First-principles data

B_C–H complex near the interface between SiO2 and the polar faces of 4H-SiC, distance from interface 1 6.4 Å, within 4H-SiC, (0001) Si-face in contact with SiO2 by r2SCAN (remark: one site in one model; not checked against measurements) => H binding energy at fixed charge state q = 0 (free-atom reference, positive = bound) 2.56 eV, H binding energy at fixed charge state q = -1 (free-atom reference, positive = bound) -0.08 eV, energy required to remove the bound H as a free atom when the Fermi level lies at the 4H-SiC valence band maximum (VBM) 2.56 eV, BE w.r.t. free H atom (positive = bound, midgap E_F in 4H-SiC) 1.65 eV